DFT (r2SCAN) gives CrB-type scandium monosilicide(010) surface (Cmcm) (remark: on (010), next to Sc and Si) an energy barrier for dissociating gaseous H2 on the surface (r²SCAN) of 0.48 eV, a r2SCAN E_act for H2_ads dissociation of 0.67 eV and an ETS(H2 dissociation, r²SCAN) of 0.48 eV.
DFT (r2SCAN) gives SnZnK2O4(100) surface (I-4) (remark: on (100), nearest to O and Zn) an energy barrier for dissociating gaseous H2 on the surface (r²SCAN) of 0.44 eV, a r2SCAN E_act for H2_ads dissociation of 0.60 eV and an ETS(H2 dissociation, r²SCAN) of 0.44 eV.
the study of a molecule's splitting in DFT (r²SCAN, on a path from the gas that only a learned potential relaxed) gives TiMg6O8(311) surface (Fm-3m) (remark: on (311)) an energy barrier for dissociating gaseous H2 on the surface (r²SCAN) of 0 eV.
DFT (r2SCAN) gives the (011) surface of Co4SiP3 (Pm) (remark: on the SiP side of (011), nearest to Co) an energy barrier for dissociating gaseous H2 on the surface (r²SCAN) of 0.15 eV.
DFT (r2SCAN) predicts that Zr3Ge2AsSeS2(001) surface (P4/nmm) (remark: on (001), next to Se and Zr) has an energy barrier for dissociating gaseous H2 on the surface (r²SCAN) of 1.92 eV, a final-state energy for H2 dissociation onto adjacent sites (r2SCAN) of 1.66 eV and an ETS(H2 dissociation, r²SCAN) of 1.92 eV.
DFT (r2SCAN) gives SnLa6Te7(100) surface (P21) (remark: on (100), with the saddle 0.06 eV below the gas) an energy barrier for dissociating gaseous H2 on the surface (r²SCAN) of 0 eV.
DFT (r2SCAN) predicts that Sn3Pt2Zr(001) surface (P-4m2) (remark: on (001), next to Pt) has an energy barrier for dissociating gaseous H2 on the surface (r²SCAN) of 0.13 eV, an ETS(H2 dissociation, r²SCAN) of 0.13 eV and a final-state energy for H2 dissociation onto adjacent sites (r2SCAN) of 0.05 eV.
DFT (r2SCAN) gives the (001) surface of YbRhGaGe (Pnma) (remark: on (001), nearest to Ga and Yb) an energy barrier for dissociating gaseous H2 on the surface (r²SCAN) of 0.08 eV, a r2SCAN E_act for H2_ads dissociation of 0.24 eV and an ETS(H2 dissociation, r²SCAN) of 0.08 eV.
DFT (r2SCAN) predicts that Bi16Cu4Ni14Mg5Li6(0001) surface (R-3m) (remark: on (0001), nearest to Ni) has an energy barrier for dissociating gaseous H2 on the surface (r²SCAN) of 0.92 eV.
DFT (r2SCAN) gives SnZn3Cu2Ni2(112) surface (P-4m2) (remark: on (112), nearest to Ni) an energy barrier for dissociating gaseous H2 on the surface (r²SCAN) of 0.15 eV.
DFT (r2SCAN) predicts that the (001) surface of NiCu11Ge4 (P21/m) (remark: on the NiCuGe2 side of (001), with the saddle 0.07 eV below the gas) has an energy barrier for dissociating gaseous H2 on the surface (r²SCAN) of 0 eV.
DFT (r2SCAN) predicts that CuAu-ordered AlInAs2(112) surface (P-4m2) (remark: on (112), nearest to Al and As) has an energy barrier for dissociating gaseous H2 on the surface (r²SCAN) of 0.77 eV, a final-state energy for H2 dissociation onto adjacent sites (r2SCAN) of -0.19 eV and an ETS(H2 dissociation, r²SCAN) of 0.77 eV.
DFT (r2SCAN) gives the (201) surface of Ti3MoC4 (Cmmm) (remark: on (201), next to C and Ti) an energy barrier for dissociating gaseous H2 on the surface (r²SCAN) of 0.58 eV, a r2SCAN E_act for H2_ads dissociation of 0.73 eV, an ETS(H2 dissociation, r²SCAN) of 0.58 eV and a final-state energy for H2 dissociation onto adjacent sites (r2SCAN) of 0.52 eV.
DFT (r2SCAN) predicts that Zn7CdRh8Sb8(101) surface (Immm) (remark: on the Rh side of (101), with the saddle 0.39 eV below the gas) has an energy barrier for dissociating gaseous H2 on the surface (r²SCAN) of 0 eV.
DFT (r2SCAN) gives GaNbSi(010) surface (Fdd2) (remark: on (010), with the saddle 0.21 eV below the gas) an energy barrier for dissociating gaseous H2 on the surface (r²SCAN) of 0 eV.
DFT (r2SCAN) predicts that Ni2Mg3(101) surface (P42/mnm) (remark: on (101), nearest to Ni) has an energy barrier for dissociating gaseous H2 on the surface (r²SCAN) of 0.12 eV and an ETS(H2 dissociation, r²SCAN) of 0.12 eV.